At the HISS level, the (11-20) surface of Cr1 Li1 Se2 (R-3m) (11.0 Å film) shows an E_vac − E_VBM of 5.73 eV.
At the HSE level, the (110) surface of RbNbS3 (Cmc21) (12.2 Å film) shows an E_vac − E_VBM of 5.11 eV.
According to r²SCAN, the (010) surface of MgCdSSe (Pm) (18.7 Å film) has an E_vac − E_VBM of 6.29 eV.
At the PBEsol+D3(BJ) level, the (100) surface of Br1 Cl2 Rb1 Sr1 (P4/mbm) (11.4 Å film) shows an E_vac − E_VBM of 6.64 eV.